At the PBE level, triclinic Zn2CdSSe2 [P1] (remark: doubtful: it includes the strain energy of another functional's geometry) shows an energy of mixing from Cd3SSe2 and Zn3SSe2 in the R3 structure of 8.924 meV/atom.